Computed values

Task: estimate the r2SCAN result for Al$_{3}$NiTi$_{2}$ (P6$_{3}$/mmc).
Answer: ρ × λ (worst axis) 27.8 ×10⁻¹⁶ Ω m² and transport spin polarization -18 %